Calculated properties

Within CHGNet 0.3.0 (machine-learned potential), LuFeO3 (P63cm) (-0.8% uniaxial strain along [0001]) is found to have a strain energy of 0.477 meV/atom and a σ$_{uniaxial}$ (tensile > 0) of -1.527 GPa.